Simulation summary

Formula; Symmetry; Case; expt.; Functional; Remark; Electron affinity [eV]
tetragonal PtS; -; (101) surface plane, 12.1 Å film; -; HSE06@PBE; -; 4.8
SnPbSe2; -; 2D sheet; -; DFT (PBEsol); -; 3.4
FeC2N2Te2; C2/m; sheet, 2 layers; -; HSE06 hybrid DFT; doubtful; 2.8
monoclinic ordered Ge0.5SiSn0.5C; Cm, monoclinic; (010) surface plane, 6.9 Å film; -; r2SCAN meta-GGA; -; 4.6
In2NP; -; (100) film, about 8 Å thick (on the ordered crystal's own axes), with As for the outermost P; -; HSEsol; -; 4.2
wurtzite AlP; P63mc; (11-20) surface, 7.8 Å film; -; DFT (PBE); -; 3.9
rhombohedral MoS2; -; 2D sheet, 1 layer; MoS2 (P63/mmc): electron affinity 4 eV; DFT-LDA; -; 4.2
Pt3Se4S2; -; 2D sheet; -; r2SCAN meta-GGA; -; 4.5
tetragonal ordered Hg0.2Mg0.8Te; I-4, tetragonal; (100) surface plane, 20.4 Å film; -; DFT (PBEsol); -; 4.2
trigonal PtSeTe; P3m1, trigonal; (11-20) surface plane, 3.9 Å film; -; PW91; -; 4.1
tetragonal PbSnO2; P4mm, tetragonal; 2D sheet, 1 layer; -; rev-vdW-DF2; doubtful; 3.4
monoclinic ordered InSe0.5S0.5; Pm, monoclinic; 2D sheet, 1 layer; -; DFT-LDA; -; 4.8
LaLuO3; Pnma; (100) surface, 5.9 Å film; -; DFT-LDA; -; 2.5
monoclinic CdBiO2Cl; P21/m, monoclinic; 2D sheet, 2 layers; -; HSE06@PBE; -; 3.9
stishovite (SiO2); P42/mnm, tetragonal; (110) surface plane, 14.8 Å film; SiO2 (phase not stated): electron affinity 0.9 eV; WC; -; 4.0
alpha-LiAlO2; -; (11-20) surface plane, 8.5 Å film; -; HSE06@PBE; -; 2.0